{"compound": "CsMoF3", "space_group": "P4/mmm", "method": "r2SCAN+U", "calculated VBM–CBM gap [eV]": 2.70}
{"compound": "monoclinic Ba₂Cu(PO₄)₂", "space_group": "C2/m", "method": "DFT-r2SCAN", "volumetric mass density [g cm⁻³]": 4.21, "E_compound − E_competing phases [meV per atom]": -11, "crystal binding energy relative to isolated atoms [eV per atom]": 5.56}
{"compound": "hexagonal vanadium monoxide (VO)", "space_group": "P6₃/mmc", "method": "HSE06+D3", "maximum magnetic moment on an individual atom [Bohr magnetons]": 2.05, "net magnetization [T]": 0.00}
{"compound": "cubic LiBa₂NpO₆", "space_group": "Fm-3m", "method": "DFT-r2SCAN", "magnetic moment per atom [Bohr magnetons per atom]": 0.00}